Simulation summary

Within r2SCAN, the cesium silver sulfide CsAg₃S₂ (C2/m) is found to have a ΔEf of -0.53 eV/atom. intermetallic BaMg₂ (P6₃/mmc) was studied in PBE, where its ΔEf equals -0.09 eV/atom. When BaMg2 (P63/mmc) is measured, the formation enthalpy is -6.4 kJ/mol (Laves phase). Within MACE-MPA-0 (machine-learned potential), Fe2Co21B6 (Fm-3m) is found to have a ΔEf of -0.17 eV/atom. cubic CsGeI3 (Pm-3m) was studied in PBE, where its ΔEf equals -0.94 eV/atom. the calcium copper phosphide CaCuP (P6₃/mmc) was studied in PBEsol, where its ΔEf equals -0.90 eV/atom. Within PET-OMat-S (machine-learned potential), La2PdZn (P4/mmm) is found to have a ΔEf of -0.53 eV/atom. SnPbSi2O8 (Pmmm) was studied in MACE-MPA-0 (machine-learned potential), where its ΔEf equals -1.93 eV/atom. Within PBE, Cr6PAs5 (R32) (remark: doubtful: it includes the strain energy of another functional's geometry) is found to have a ΔEf of -0.20 eV/atom. SnSi₂Ge₃ (Cc) was studied in PBEsol, where its ΔEf equals 0.04 eV/atom. Within PET-OMat-S (machine-learned potential), the copper mercury arsenide CuHg₄As₃ (P-6m2) is found to have a ΔEf of 0.24 eV/atom. PbCdS2 (I4/mcm) was studied in r2SCAN+rVV10, where its ΔEf equals -0.66 eV/atom. Within AM05, TiSiC₂ (P3m1) (remark: doubtful: it includes the strain energy of another functional's geometry) is found to have a ΔEf of -0.10 eV/atom. intermetallic TaNb₃W₄Mo₄ (Cm) was studied in PBE, where its ΔEf equals -0.06 eV/atom. tetradymite-type Sb₂SeTe₂ was studied in PBE+D3(BJ)+SOC (remark: doubtful: it includes the strain energy of another functional's geometry), where its ΔEf equals -0.20 eV/atom. Within PBE, Ga₅P₄As (Imm2) is found to have a ΔEf of -0.41 eV/atom. InBP₂ (P3m1) was studied in LDA (remark: doubtful: it includes the strain energy of another functional's geometry), where its ΔEf equals 0.14 eV/atom.